Computed values

Calculations on Hf(N(CH3)2)3(NH3)Cp adsorbed on Hf/N-terminated HfN(100) with rev-vdW-DF2 (remark: some starts fell apart, so it may be short-lived) yield a minimum bond length from adsorbed-species hafnium to surface nitrogen of 2.26 Å, a shortest adsorbate-surface Hf-Hf bond length of 3.15 Å, a minimum bond length from adsorbed-species nitrogen to surface hafnium of 2.29 Å, a longest hafnium-nitrogen bond length in the adsorbate of 2.42 Å, a longest carbon-nitrogen bond length in the adsorbate of 1.48 Å and a longest hafnium-carbon bond length in the adsorbate of 2.69 Å.